Computed values

At the r2SCAN level, Na6OPo2 [P-3m1] shows a crystallographic density D<sub>x</sub> of 4.281 g/cc, a mean nearest-neighbor separation of 2.516 angstrom, a length of lattice vector a of 6.909 angstrom, a unit-cell edge length c of 5.366 angstrom and a Na-site bond distance averaged over the first neighbor shell of 2.278 angstrom.

According to PBEsol, Ca<sub>3</sub>STe<sub>2</sub> [#139] has a crystallographic density D<sub>x</sub> of 3.982 g/cc, a mean nearest-neighbor separation of 2.931 angstrom, a length of lattice vector a of 4.325 angstrom, a unit-cell edge length c of 18.17 angstrom and an average distance from the Ca site to its 6 nearest neighbors of 3.053 angstrom.

According to r2SCAN, CdZnP<sub>4</sub> [#7] has a crystallographic density D<sub>x</sub> of 3.895 g/cc, a mean nearest-neighbor separation of 2.266 angstrom, a length of lattice vector a of 5.112 angstrom, a b of 5.263 angstrom, a unit-cell edge length c of 9.564 angstrom and a lattice angle β of the conventional cell of 91.30 deg.

According to HSE06, BSiSbN<sub>4</sub> [#146] has a crystallographic density D<sub>x</sub> of 3.553 g/cc, a mean nearest-neighbor separation of 1.552 angstrom, a length of lattice vector a of 4.837 angstrom, a unit-cell edge length c of 15.00 angstrom and an average distance from the Sb site to its 4 nearest neighbors of 1.950 angstrom.

According to r2SCAN, Ti<sub>2</sub>NbZrSi<sub>4</sub> [#6] has a crystallographic density D<sub>x</sub> of 5.200 g/cc, a mean nearest-neighbor separation of 2.509 angstrom, a length of lattice vector a of 5.099 angstrom, a b of 3.693 angstrom, a unit-cell edge length c of 6.652 angstrom and a lattice angle β of the conventional cell of 90.73 deg.

According to HSE06+D3, AgH4MoNSe4 [I-4] has a crystallographic density D<sub>x</sub> of 4.462 g/cc, a mean nearest-neighbor separation of 1.761 angstrom, a length of lattice vector a of 8.221 angstrom, a unit-cell edge length c of 5.922 angstrom and a Se-site bond distance averaged over the first neighbor shell of 2.324 angstrom.

At the HSE06+D3 level, YHTeSe [#6] shows a crystallographic density D<sub>x</sub> of 4.455 g/cc, a mean nearest-neighbor separation of 2.246 angstrom, a length of lattice vector a of 5.875 angstrom, a b of 4.257 angstrom, a unit-cell edge length c of 8.838 angstrom and a lattice angle β of the conventional cell of 91.29 deg.

According to r2SCAN, BiSbO3 [Pna21] has a crystallographic density D<sub>x</sub> of 7.091 g/cc, a mean nearest-neighbor separation of 2.017 angstrom, a length of lattice vector a of 5.542 angstrom, a unit-cell edge length c of 5.058 angstrom, an average nearest-neighbor distance around Bi (CN = 5) of 2.295 angstrom and an average nearest-neighbor distance around Sb (CN = 5) of 2.264 angstrom.

At the r2SCAN level, Co<sub>2</sub>ScYMg [#119] shows a crystallographic density D<sub>x</sub> of 4.980 g/cc, a mean nearest-neighbor separation of 2.534 angstrom, a length of lattice vector a of 4.086 angstrom, a unit-cell edge length c of 11.03 angstrom and an average distance from the Co site to its 5 nearest neighbors of 2.547 angstrom.

At the r2SCAN level, Ag<sub>2</sub>Sb [#225] shows a crystallographic density D<sub>x</sub> of 8.030 g/cc, a mean nearest-neighbor separation of 2.830 angstrom, a length of lattice vector a of 6.536 angstrom and an average distance from the Ag site to its 4 nearest neighbors of 2.830 angstrom.

At the PBEsol level, Pb<sub>3</sub>ZrLa<sub>4</sub>O<sub>4</sub> [#107] shows a crystallographic density D<sub>x</sub> of 7.809 g/cc, a mean nearest-neighbor separation of 2.586 angstrom, a length of lattice vector a of 5.760 angstrom, a unit-cell edge length c of 17.08 angstrom and an average distance from the Zr site to its 4 nearest neighbors of 3.003 angstrom.

According to PBEsol, Hf2ZrNbN4 [P4mm] has a crystallographic density D<sub>x</sub> of 10.98 g/cc, a mean nearest-neighbor separation of 2.215 angstrom, a length of lattice vector a of 3.169 angstrom, a unit-cell edge length c of 8.994 angstrom and an average distance from the Nb site to its 6 nearest neighbors of 2.247 angstrom.